HISS run on nitrogen substituting for oxygen in amorphous InGaZnO4 with a low density of 5.53 g/cm³, mean of the values at the individual sites (remark: a learned potential made the glass; not checked against measurements, and a related check on crystals missed) finished: transition level ε(-1/+1) measured down from the CBM = 1.25 eV, transition level ε(-1/+1) measured from the VBM = 2.15 eV